Calculated properties

r²SCAN+SOC run on Y-V-Ru compound YV2Ru2 (space group I4/mmm, no. 139) finished: MAE per unit volume = 0.099 MJ/m³, magnetic anisotropy energy (MAE) = 0.027 meV per magnetic atom